Computed values

formula  symmetry  system  method  remark  result
monoclinic HfO2  -  substitutional vanadium impurity at the Hf site, lowest-energy configuration for each charge state  r2SCAN  not checked against measurements  Ω_rel for q = -1 with EF at the valence-band maximum -2.2 Å³; trace of the relaxation volume tensor for q = -1, EF at the CBM -3.1 Å³
monoclinic Ga2O3  -  substitutional Ge impurity at the Ga site complexed with a Ga-site vacancy, lowest-energy configuration for each charge state  r2SCAN  not checked against measurements  Ω_rel for q = -2 with EF at the valence-band maximum 0.2 Å³; trace of the relaxation volume tensor for q = -2, EF at the CBM -14.3 Å³; biaxial strain coefficient of the formation energy ((001) plane, tensile strain positive) in charge state -2, Fermi energy at the valence-band maximum 96 meV/%; formation energy change per unit tensile strain under [100] uniaxial stress, q = -2, EF at the valence band maximum -91 meV/%
3C-CSi  -  substitutional F impurity at the C site, lowest-energy configuration for each charge state  DD-r²SCAN  not checked against measurements  Ω_rel for q = +3 with EF at the valence-band maximum 4.4 Å³; trace of the relaxation volume tensor for q = +3, EF at the CBM 3.5 Å³; biaxial strain coefficient of the formation energy ((001) plane, tensile strain positive) in charge state +3, Fermi energy at the valence-band maximum -88 meV/%; strain sensitivity of the defect formation energy under [110] uniaxial tensile stress, signed minimum over orientations (q = +3, Fermi level at VBM) -56 meV/%; maximum strain derivative of the defect formation energy over orientations, uniaxial tension along [110], charge state +3, Fermi level at the VBM -37 meV/%
β-N4Si3  P6_3/m  substitutional C impurity at the N site complexed with a substitutional O impurity at the N site, lowest-energy configuration for each charge state  r2SCAN  not checked against measurements  defect relaxation volume for q = 0 2.1 Å³; dE_f/dε for biaxial strain in the (001) plane, tension positive, q = 0 -25 meV/%; lowest slope of formation energy vs. tensile strain among defect orientations, uniaxial stress along [100], charge 0 -44 meV/%; highest slope of formation energy vs. tensile strain among defect orientations, uniaxial stress along [100], charge 0 49 meV/%
diamond cubic Si  Fd-3m  N on Si's site next to Sn on Si's site, in its lowest form at each charge  HSE06  -  Ω_rel for q = -1 with EF at the valence-band maximum -13.5 Å³; trace of the relaxation volume tensor for q = -1, EF at the CBM -10.7 Å³; biaxial strain coefficient of the formation energy ((001) plane, tensile strain positive) in charge state -1, Fermi energy at the valence-band maximum 104 meV/%; strain sensitivity of the defect formation energy under [110] uniaxial tensile stress, signed minimum over orientations (q = -1, Fermi level at VBM) -17 meV/%; maximum strain derivative of the defect formation energy over orientations, uniaxial tension along [110], charge state -1, Fermi level at the VBM 114 meV/%
bixbyite In2O3  Ia-3  Mn on In's site, in its lowest form at each charge  r2SCAN  not checked against measurements  defect relaxation volume for q = 0 -6.0 Å³